r2SCAN+rVV10//rev-vdW-DF2 predicts that the reaction Ru(CH3C(CH2)CC(CH2)CH3)(EtCp)* → Ru(EtCp)* + CH3C(CH2)CC(CH2)CH3* on Ru(10-11) (remark: the same calculation in rev-vdW-DF2 missed its lab check) has an energy barrier for the surface reaction from the adsorbed initial state of 0.30 eV.